DFT results

[r2SCAN+rVV10] 3-layer stack of α-In2Se3-type Ga2Se3 (fourfold side up) in AcBbA BaCcB CbAaC stacking, sites lettered from the bottom, anions in capitals (remark: not checked against measurements; rough, as the gap is nearly or fully closed): share of the CBM partial charge density in layer 2 from the bottom = 5 %, share of the CBM partial charge density in layer 3 from the bottom = 95 %